DFT results

compound & system & functional & remark & result \\
\hline
amorphous SiO$_{2}$ surface with 4.1 OH groups per nm² & gain peak (mostly the rock of CH3 bonded to N) in the infrared difference spectrum (after less before, reacting groups only, field normal to the surface, 20 cm-1 line width) of the step O-H* + O-Hf(NEtMe)3* → (O)2Hf(NEtMe)2* + HNEtMe (earlier: Hf(NEtMe)4 binds at O-H and loses NEtMe as HNEtMe), 1.5 nm² surface cell & r2SCAN+rVV10 & not checked against measurements; one small patch, and a learned potential made the glass; the product may have lower forms & gain in integrated IR intensity per cell, taken as that of one line of matching height 22 km/mol \\
amorphous In-Ga-Zn-O (In:Ga:Zn = 1:1:4) & O atom (neighbours Ga at 1.90 Å (which has 4 O), Zn at 1.94 Å (4 O), Zn at 1.98 Å (3 O), Zn at 2.06 Å (4 O); 3.45 Å from the defect) at an O vacancy (charge 0; the missing O was bonded to 4 Zn; nearest metals Zn at 1.5 Å, Zn at 1.8 Å, Zn at 1.9 Å, Zn at 2.8 Å and Zn at 3.3 Å), spectral broadening 1 eV, measured ZnO peak used as the energy calibration standard & r2SCAN with half a core hole & such values missed their lab check; a learned potential made the glass & O K-edge absorption onset at a cross section of 0.25 Mb 532.27 eV; O K-edge XAS centroid (528–548 eV) 539.01 eV; photon energy hν of the single maximum in the O K-edge photoabsorption cross-section 537.5 eV \\